Computed values

Q: What does HSE06 ΔSCF on r2SCAN+rVV10 geometries give for a surface Al atom (bonded to 3 O, and to N of the adsorbate; 0.4 Å above the adsorbate-free surface's top heavy atom) beside intact adsorbed trisilylamine on pristine (0001) facet of α-phase Al₂O₃ (adsorbate coverage of 0.73 per nm²) (remark: its lab check passed, but had no case like this; its calibration, in a metal, may not carry over; at best metastable, as a reacted form is lower)?
A: The binding energy Eb of the aluminum 2p3/2 level with respect to the vacuum level of the surface without adsorbates (calibrated to one measured line) is 78.60 eV.